rhombohedral LaBr₃ [R-3], at the lattice parameters of YBr₃ by HSE06+D3 (remark: doubtful) -> electron effective mass m* 1.27 m0
rhombohedral RbBrI₆ [R-3m], at the lattice parameters of KBrI₆ by r2SCAN -> electron effective mass m* 0.23 m0
orthorhombic Si₂CN₄ [Aea2], [010] axis strained by +1%, remaining dimensions unchanged by HSE06 -> electron effective mass m* 0.93 m0
tetragonal Zn₄Na₂KCsP₄ [I4mm] by PBEsol -> electron effective mass m* 0.11 m0
triclinic C₄H₆Cl₁₀Si₄ [P-1], under 2 GPa pressure by r2SCAN+D3(BJ) -> electron effective mass m* 1.79 m0
alpha-V₂Zn₂O₇, at the lattice parameters of Ni₂V₂O₇ by r2SCAN (remark: doubtful) -> electron effective mass m* 2.59 m0
tetragonal Cs₂SeCl₂Br₄ [I4/mmm] by PBEsol -> electron effective mass m* 0.44 m0
tetragonal Cd₂SeTe [P-4m2], uniaxially strained by +2% along [100] by r2SCAN -> electron effective mass m* 0.09 m0
SiCl2F3I [Cmce], at 2 GPa by r2SCAN+D4+SOC -> electron effective mass m* 1.53 m0
triclinic GaB₄As₃PSb [P1] by LDA (remark: doubtful) -> electron effective mass m* 0.31 m0
CuAu-ordered CuGaS2 [P-4m2] by WC -> electron effective mass m* 0.13 m0; vs lab value: CuGaS2 (I-42d): electron mass 0.13 m_e (phase-shift-difference)
V4Fe2NiPtSn4 [I-4] by r2SCAN (remark: doubtful) -> electron effective mass m* 1.85 m0
orthorhombic FeK₂Se₂ [Ibam] by r2SCAN (remark: doubtful) -> electron effective mass m* 1.76 m0
triclinic C₂₂H₁₈O₂ [P-1], under 4 GPa pressure by rVV10 (remark: doubtful) -> electron effective mass m* 4.05 m0
monoclinic ScNa₂PSe₂S₂ [P2/m] by optPBE-vdW -> electron effective mass m* 0.26 m0
CaGeSeO6 [P312] by TASK -> electron effective mass m* 0.83 m0